{"formula": "YTeBr", "sg": "P4/nmm", "xc": "PBEsol", "second-order elastic constant C33 [GPa]": 129.0, "second-order elastic constant C44 [GPa]": 24.72, "isotropic Poisson ratio (VRH)": 0.306, "longitudinal wave speed cL in a polycrystal [km/s]": 4.043, "polycrystalline transverse sound velocity [km/s]": 2.136, "ΘD (elastic) [K]": 238.2}
{"formula": "ordered Mg0.6Zn0.4Se", "sg": "C2/m, No. 12", "xc": "GW (G0W0 from r²SCAN)", "computed minimum direct band gap [eV]": 1.623}